{"compound": "Mo3Zr2N5", "space_group": "R-3m", "method": "DFT (LDA)", "density of states within about 0.2 eV of the Fermi energy [states/eV per atom]": 0.489}
{"compound": "Au", "space_group": "Im-3m", "method": "DFT (LDA)", "density of states within about 0.2 eV of the Fermi energy [states/eV per atom]": 0.276, "⟨vF⟩ [10⁵ m/s]": 14.21, "energy relative to fcc [meV atom⁻¹]": 25.22}
{"compound": "TiVCSn", "space_group": "Pmm2", "system": "under 10 GPa pressure", "method": "DFT (PBE)", "density of states within about 0.2 eV of the Fermi energy [states/eV per atom]": 0.807}
{"compound": "ZrTi2", "space_group": "P6/mmm", "system": "+1% biaxial strain in the (0001) plane", "method": "DFT (PBEsol)", "density of states within about 0.2 eV of the Fermi energy [states/eV per atom]": 1.097, "⟨vF⟩ [10⁵ m/s]": 2.390, "strain energy Es [meV atom⁻¹]": 1.647, "half-trace of the in-plane stress tensor (compression negative) [GPa]": 2.204}